Rb₂HfCl₂I₄ (space group C2/m) by HSE06 => shortest distance from Cl to its first shell of neighbours 2.427 Å, longest distance from Cl to its first shell of neighbours 2.427 Å